Formula; Space group; Case; Method; Lowest optical phonon at the zone centre (negative if imaginary) [cm⁻¹]
LaFeCuAl₅; Imm2; -; MACE-MPA-0 (machine-learned potential); 86.01
Co₂AuSn; P4/mmm; -2% (100) biaxial strain; GGA-PBEsol; 90.23